Simulation summary

At the r2SCAN+rVV10 level, the reaction CH3* → CH2* + H* (decomposition of an adsorbed fragment; the group's H moves to a surface Si atom that is two bonds from its site, and its C atom bonds to a surface Si atom that is bonded to its site) at the two atoms of one dimer (Si-CH3 and Si-H) on otherwise clean Si(001)-2×1 (2.36 nm² cell) (remark: a bare dimer is flat rather than buckled in some state; a state with two lone dangling bonds may have a lower, spin-polarized form) shows a zero-point correction to the reaction energy of -0.07 eV.
At the RPBE level, a single Ge adatom on bare θ-TaN(0001), ending in Ta (remark: the same calculation in r2SCAN+rVV10 missed its lab check on barriers) shows a hopping diffusion barrier in the easiest direction of 0.316 eV.